DFT results

We ran r2SCAN+rVV10 on tetragonal CdGaInSe4 in I-4, No. 82 and found that its density is 5.44 g cm⁻³, its decomposition energy (negative if stable) is 6 meV atom⁻¹ and its cohesive energy of the solid is 3.26 eV per atom.

When cubic CdLu2S4 in Fd-3m, No. 227 is calculated with r2SCAN, the density is 5.80 g cm⁻³, the decomposition energy (negative if stable) is -23 meV atom⁻¹ and the cohesive energy of the solid is 4.99 eV per atom. In the lab, it shows a density of 5.85 g/cm³ (spinel).

We ran r2SCAN on tetragonal CdLaSn2 in P4/mmm, No. 123 and found that its density is 7.51 g cm⁻³ and its DOS at the Fermi level is 0.528 per eV per atom.

When orthorhombic C2MoSc in Cmcm, No. 63 is calculated with r2SCAN, the density is 6.09 g cm⁻³, the decomposition energy (negative if stable) is -44 meV atom⁻¹, the cohesive energy of the solid is 6.72 eV per atom and the DOS at the Fermi level is 0.17 per eV per atom.

When tetragonal Bi4CsF13 in I-4, No. 82 is calculated with r2SCAN, the density is 7.13 g cm⁻³ and the cohesive energy of the solid is 3.85 eV per atom.

When cubic Lu3MgPd4 in Im-3m, No. 229 is calculated with r2SCAN, the density is 10.64 g cm⁻³, the decomposition energy (negative if stable) is 29 meV atom⁻¹, the cohesive energy of the solid is 4.75 eV per atom and the DOS at the Fermi level is 0.46 per eV per atom.

When tetragonal CaGeMg in P4/nmm, No. 129 is calculated with r2SCAN, the density is 3.22 g cm⁻³, the decomposition energy (negative if stable) is 23 meV atom⁻¹ and the cohesive energy of the solid is 3.20 eV per atom.

When tetragonal Li4O5U in I4/m, No. 87 is calculated with r2SCAN, the density is 5.78 g cm⁻³, the decomposition energy (negative if stable) is -21 meV atom⁻¹ and the cohesive energy of the solid is 5.31 eV per atom.

We ran r2SCAN+rVV10 on Ra2SrCl6 in P-3m1 and found that its density is 4.27 g cm⁻³, its decomposition energy (negative if stable) is 28 meV atom⁻¹ and its cohesive energy of the solid is 4.39 eV per atom.

We ran r2SCAN on orthorhombic CuLi4N2Na in Imm2, No. 44 and found that its density is 2.56 g cm⁻³, its decomposition energy (negative if stable) is 34 meV atom⁻¹ and its cohesive energy of the solid is 2.93 eV per atom.

We ran r2SCAN on tetragonal Ca2H5Rh in P4/mmm, No. 123 and found that its density is 3.33 g cm⁻³, its decomposition energy (negative if stable) is 96 meV atom⁻¹, its cohesive energy of the solid is 3.24 eV per atom and its DOS at the Fermi level is 0.21 per eV per atom. In experiments on Ca2H5Rh (fluorite-type metal lattice, Fm-3m), the density is 3.4 g/cm³.

We ran r2SCAN on hexagonal Au2Ba in P6/mmm, No. 191 and found that its density is 10.36 g cm⁻³, its decomposition energy (negative if stable) is -63 meV atom⁻¹, its cohesive energy of the solid is 3.78 eV per atom and its DOS at the Fermi level is 0.29 per eV per atom.

When rhombohedral MnNi4O5 in R-3m, No. 166 is calculated with r2SCAN+U, the density is 6.48 g cm⁻³ and the decomposition energy (negative if stable) is 7 meV atom⁻¹.

When monoclinic AgCrS4Ti in P2/m, No. 10 is calculated with r2SCAN+rVV10, the density is 4.26 g cm⁻³, the decomposition energy (negative if stable) is 9 meV atom⁻¹ and the cohesive energy of the solid is 4.51 eV per atom.

When tetragonal Cl6I2Sn in I4/m, No. 87 is calculated with optB86b-vdW, the density is 3.37 g cm⁻³ and the decomposition energy (negative if stable) is 60 meV atom⁻¹.

We ran r2SCAN on bronze-phase O2Ti and found that its density is 3.72 g cm⁻³, its decomposition energy (negative if stable) is -149 meV atom⁻¹ and its cohesive energy of the solid is 6.78 eV per atom. Experiment gives it a density of 3.73 g/cm³ (TiO2(B), monoclinic). Experiment gives O2Ti (phase not stated) a cohesive energy of 458 kcal/mol, or 6.62 eV per atom (experimental atomization energy).

When monoclinic Ba2BiO6Sb in C2/m, No. 12 is calculated with r2SCAN, the density is 7.41 g cm⁻³, the decomposition energy (negative if stable) is -42 meV atom⁻¹ and the cohesive energy of the solid is 4.83 eV per atom.

When orthorhombic Au3K2Tl in Pmma, No. 51 is calculated with LDA, the density is 9.27 g cm⁻³ and the DOS at the Fermi level is 0.11 per eV per atom.

We ran r2SCAN on MgZn2P2 in P-3m1 and found that its density is 4.17 g cm⁻³, its decomposition energy (negative if stable) is -28 meV atom⁻¹ and its cohesive energy of the solid is 2.77 eV per atom.

When orthorhombic FHOZn in Pnma, No. 62 is calculated with r2SCAN, the density is 4.51 g cm⁻³, the decomposition energy (negative if stable) is 25 meV atom⁻¹ and the cohesive energy of the solid is 3.67 eV per atom.

We ran r2SCAN on cubic LuPdPtSn in F-43m, No. 216 and found that its density is 13.29 g cm⁻³, its decomposition energy (negative if stable) is 38 meV atom⁻¹, its cohesive energy of the solid is 5.29 eV per atom and its DOS at the Fermi level is 0.38 per eV per atom.

When rhombohedral KO2Sc in R-3m, No. 166 is calculated with r2SCAN+rVV10, the density is 3.57 g cm⁻³, the decomposition energy (negative if stable) is -126 meV atom⁻¹ and the cohesive energy of the solid is 5.80 eV per atom. As measured, KO2Sc (R-3m) has a density of 3.46 g/cm³ (α-NaFeO2 type, powder).

We ran r2SCAN+rVV10 on defect stannite In2Se4Zn and found that its density is 5.38 g cm⁻³, its decomposition energy (negative if stable) is -18 meV atom⁻¹ and its cohesive energy of the solid is 3.28 eV per atom. In the lab, In2Se4Zn (defect chalcopyrite, I-4) shows a density of 5.44 g/cm³.

When hexagonal AgRbTe in P63/mmc, No. 194 is calculated with r2SCAN+rVV10, the density is 5.32 g cm⁻³, the decomposition energy (negative if stable) is -41 meV atom⁻¹ and the cohesive energy of the solid is 2.91 eV per atom.